We ran ωB97M-V/SMD//B3LYP-D4 on the aqueous cleavage of the Ge-Si bond of GeH(SiH3)F-SiH3 (a cluster model of SiGe) by OH⁻ (3 further explicit waters, etchant at 1 mol/L, associative path) (remark: this method missed its lab check; ωB97M-V's barriers for Ge and SiGe are far above those from measured etch rates) and found that its gas-phase electronic component of the free-energy barrier at 25 °C is 100.2 kJ/mol, its continuum solvation contribution to the Gibbs energy of activation at 25 °C is 21.0 kJ/mol, its thermal enthalpy contribution to the Gibbs free energy of activation at 25 °C is 0.2 kJ/mol and its −TΔS contribution to ΔG‡ at 25 °C is -4.0 kJ/mol.
We ran r2SCAN ΔSCF on r2SCAN+rVV10 geometries on a surface O atom (bonded to H and 3 La; 0.5 Å above the adsorbate-free surface's top heavy atom) beside reacted H2S (split into SH (on La) and H (on O)) on bare h-La2O3(0001) (coverage 0.83 per nm²) (remark: its lab check passed, but had no case like this; the substrate's O line converged slowly; other products may be lower; a little less sure, as it converged slowly) and found that its O 1s relative binding energy (substrate line set to zero) is 2.91 eV and its relaxation contribution to the O 1s chemical shift with respect to the substrate peak is 1.43 eV.
We ran LC-ωPBE-D3(BJ)/SMD//B3LYP-D4 on the attack of H3PO4(aq) that breaks the Si–N bond of Si(NH2)3-NH2 (a cluster representing silicon nitride) (2 further explicit waters, etchant at 1 mol/L, associative path) (remark: this method missed its lab check) and found that its G_rel of the reactant complex (RC) at 25 °C, with the infinitely separated reactants set to zero is -30.8 kJ/mol, its Gibbs free energy of the first transition state (Si-O bond formation and H transfer) relative to the separated reactants at 25 °C is -11.3 kJ/mol, its Gibbs free energy of the intermediate (adduct) relative to the separated reactants at 25 °C is -97.3 kJ/mol, its G_rel(TS2) at 25 °C (Si–N bond rupture, isolated reactants = 0) is -44.8 kJ/mol and its G_rel of the product complex (25 °C, reference: infinitely separated reactants) is -142.9 kJ/mol.
We ran r2SCAN+rVV10 on an S atom (bonded to 2 Si and 2 Ti of the surface) of adsorbed atomic S on clean (001) face of TiSi2 in the C54 structure (coverage 0.64 per nm²) (remark: the thin slab distorts; the surface is metastable, as it has a lower form) and found that its shortest adsorbate–surface S–Si distance is 2.23 Å, its d_max(S–Si_surf) is 2.24 Å, its shortest adsorbate–surface S–Ti distance is 2.73 Å, its d_max(S–Ti_surf) is 2.75 Å and its z − z(top heavy atom of the adsorbate-free surface) is 1.3 Å.